compound & symmetry & method & remark & magnetocrystalline anisotropy (positive for an easy axis) [meV/atom] & magnetocrystalline anisotropy per volume (positive for an easy axis) [MJ/m³] \\
\hline
Fe2Co3PtNi2 & Cmmm, #65 & LDA & doubtful & 0.019 & 0.282 \\